{"compound": "substrate-free ZrO2 film 5 cation layers thick, cut parallel to the (211) plane of the antipolar Pbca crystal", "system": "Miller indices referred to a 10.1 × 5.3 × 5.1 Å cell, clean surface", "method": "r2SCAN+rVV10", "remark": "not checked against measurements; the k-mesh can miss a band edge", "electron affinity (from the bulk band edge, mean of both faces) [eV]": 3.08}
{"compound": "freestanding (011)-oriented nonpolar Pbcn HfO2 thin film with a thickness of 12 cation layers", "system": "Miller indices referred to a 4.9 × 5.7 × 5.2 Å cell, clean surface", "method": "r2SCAN+rVV10", "remark": "not checked against measurements; the k-mesh can miss a band edge", "electron affinity (from the bulk band edge, mean of both faces) [eV]": 2.63}
{"compound": "substrate-free brookite-type TiO2 film ((001) orientation, 6 cation layers)", "system": "orientation given for a 9.2 × 5.4 × 5.1 Å bulk cell, uncapped film at its equilibrium in-plane lattice constants, areas referred to the as-cut film", "method": "r2SCAN+rVV10", "remark": "not checked against measurements; the k-mesh can miss a band edge", "electron affinity (from the bulk band edge, mean of both faces) [eV]": 4.78}
{"compound": "Pca2_1 Hf0.5Zr0.5O2 (111) slab in vacuum (5 cation layers)", "system": "polar axis: c, ordering: alternate Hf/Zr planes, positive-face adsorbate: Cl⁻, negative-face adsorbate: H⁺, coverage: 1 of each per 45 Å² cell", "method": "r2SCAN+rVV10", "remark": "not checked against measurements; sensitive to the arrangement of H; the k-mesh can miss a band edge", "electron affinity (from the bulk band edge, polarization's positive face) [eV]": 3.32, "electron affinity (from the bulk band edge, polarization's negative face) [eV]": 1.89}
{"compound": "freestanding (11-20)-oriented α-Al2O3 (corundum structure, R-3c) film 6 cation layers thick", "system": "indices for (a, b, c) = (4.8, 4.8, 13.0) Å, 1 H2O(ads) per 36 Å² on each side", "method": "r2SCAN+rVV10", "remark": "not checked against measurements; sensitive to the arrangement of H; the k-mesh can miss a band edge", "electron affinity (from the bulk band edge, mean of both faces) [eV]": -0.17}